Crystal; Method; Remark; Result
Sn0.61Zn0.3In0.09O1.655 glass; r2SCAN with HSE06's shift; a learned potential made the glass; refractive index at 633 nm 2.075
S50Si33Ge17 glass; r2SCAN with HSE06's shift; a learned potential made the glass; refractive index at 1550 nm 2.410
ZnO-HfO2 glass (30 mol% HfO2, balance ZnO); r2SCAN; a learned potential made the glass; static dielectric constant ε0 14.7
Hf0.71Si0.16Zr0.13O2 glass; r2SCAN with HSE06's shift; a learned potential made the glass; "calculated Tauc gap energy ET 5.49 eV; refractive index at 633 nm 2.001"
amorphous La50Zr21Hf18Ti11 oxide; r2SCAN with HSE06's shift; a learned potential made the glass; "calculated Tauc gap energy ET 4.77 eV; refractive index at 633 nm 2.091"
amorphous Si19Ge11Sb8Te62; r2SCAN with HSE06's shift; "a learned potential made the glass; this method failed a lab check: Tauc gap, between like materials"; calculated Tauc gap energy ET 0.985 eV
La2O3-SiO2-HfO2 glass (29.4 mol% SiO2 and 23.5 mol% HfO2, balance La2O3); r2SCAN; a learned potential made the glass; static dielectric constant ε0 21.1
Se45S25Ge18As12 glass; r2SCAN+rVV10; a learned potential made the glass; "ρ 3.703 g/cm^3; Young's modulus E 13.6 GPa; mean coordination number 2.48; average bond distance 2.332 Å; per-atom formation energy -0.138 eV per atom"
Si0.5Ca0.32Y0.18O0.68N0.61 glass; r2SCAN+rVV10; a learned potential made the glass; "ρ 3.345 g/cm^3; Young's modulus E 109 GPa; average cation CN 4.97; average bond distance 2.120 Å; per-atom formation energy -2.37 eV per atom"
amorphous Al52La28Hf20 oxynitride with 35% N; r2SCAN; a learned potential made the glass; static dielectric constant ε0 17.1
Ge33As28Se23S16 glass; r2SCAN; a learned potential made the glass; static dielectric constant ε0 12.4
amorphous Ga30Ge10Se60; r2SCAN+rVV10; a learned potential made the glass; "ρ 4.725 g/cm^3; Young's modulus E 33.1 GPa; mean coordination number 3.09; average bond distance 2.441 Å; per-atom formation energy -0.502 eV per atom"
Al2O3-Li2O-TiO2 glass (23 mol% TiO2 and 17.7 mol% Li2O, balance Al2O3); r2SCAN with HSE06's shift; a learned potential made the glass; "calculated Tauc gap energy ET 4.60 eV; refractive index at 633 nm 1.755"
Zr0.64Y0.36O0.73N0.73 glass; r2SCAN; a learned potential made the glass; static dielectric constant ε0 25.4
Hf0.62Zr0.38O1.77N0.15 glass; r2SCAN+rVV10; a learned potential made the glass; "ρ 8.118 g/cm^3; Young's modulus E 148 GPa; average cation CN 6.46; average bond distance 2.124 Å; per-atom formation energy -3.52 eV per atom"
La2O3/TiO2-doped SiO2 glass (11.1 mol% La2O3 and 5.6 mol% TiO2); a learned potential; -; "ρ 3.067 g/cm^3; number density of atoms 65.62 atoms/nm³; average cation coordination 4.564"